Calculated properties

hydroxylated wz-ZnO(0001) (5.6 μ-OH nm⁻²), surface Zn atom (bonded to 3 O, and to F of the adsorbate; 1.2 Å below the adsorbate-free surface's top heavy atom) beside reacted HF (split into F (on Zn) and H (on O)), surface coverage 0.92 nm⁻² by HSE06 ΔSCF on r2SCAN+rVV10 geometries (remark: its lab check passed, but had no case like this; the slab has an unscreened polarization field; the slab's own field lowers the top's lines by roughly 0.2 eV against the substrate's; its calibration, in a metal, may not carry over; other products may be lower) => core-level Zn 2p3/2 binding energy (from the vacuum level of the adsorbate-free surface, calibrated to one measured line) 1024.33 eV
surface reaction CHOH_ads → CH_ads + OH_ads on Al3Ti(110), Al termination by optB88-vdW//rev-vdW-DF2 (remark: not checked against measurements) => reaction energy (each species adsorbed separately) -1.93 eV